Ti at the coincidence interface of Rh(111) with Ti(0001), solute coverage 1 atom per 1.00 nm², 16:13 coincidence cell, 13.9° rotation, Ti strained 1.6% and 1.6%; r2SCAN (remark: not checked against measurements; an idealized interface, with no sites tried inside the Ti; the conductor would break within itself first); free-surface segregation energy E_seg (substitutional site in bulk Rh → Ti fracture surface, negative if bound) 3.41 eV